Calculated properties

Ru(0001) slab carrying a complete H adlayer in the fcc hollows, MoF6 adsorbed, 1.01 nm² cell / rev-vdW-DF2//r²SCAN+rVV10 (remark: not checked against measurements; a structure isn't fully relaxed) / adsorption energy for molecular (undissociated) adsorption, negative if favourable -0.47 eV
amorphous HfO2 with 6.7 OH per nm², reaction C6H4N3* + H2O → benzotriazole + OH* at a full inhibitor layer of benzotriazole (bound by benzotriazole + OH* → C6H4N3* + H2O; 4.2 per nm²), 1.19 nm² cell, gas at 10 Pa / transition-state theory on r²SCAN+rVV10 (remark: this method missed its lab check on layers' densities and losses; one patch of a glass that a learned potential made; the loss may only thin the layer) / log10 of the net rate per site in s⁻¹ at 150 °C, ignoring competing reactions 3.6 / log10 of the net rate per site in s⁻¹ at 250 °C, ignoring competing reactions 4.2 / log10 of the net rate per site in s⁻¹ at 350 °C, ignoring competing reactions 4.4 / log10 of the net rate per site in s⁻¹ at 450 °C, ignoring competing reactions 4.4